According to transition-state theory on optB88-vdW//r²SCAN+rVV10, (1-ethyl-1,4-cyclohexadiene)(ethylbenzene)ruthenium adsorbed on a full inhibitor layer of butylphosphonic acid (bound by BuPO3H2 + OH* → PC4H10O3* + H2O; 3.4 per nm²), less one molecule per cell, on amorphous SiO<sub>2</sub> surface with an OH density of 4.1 nm⁻² (in-plane cell area 1.45 nm²) (remark: not checked against measurements; one patch of a glass that a learned potential made; the slab has a lower form; with estimated vibrations) has a Arrhenius activation energy of molecular desorption (250 °C) of 1.33 eV, a log10 of the rate constant of molecular desorption in s⁻¹ (150 °C) of 3.3, a log10 of the rate constant of molecular desorption in s⁻¹ (250 °C) of 6.3 and a log10 of the rate constant of molecular desorption in s⁻¹ (350 °C) of 8.3.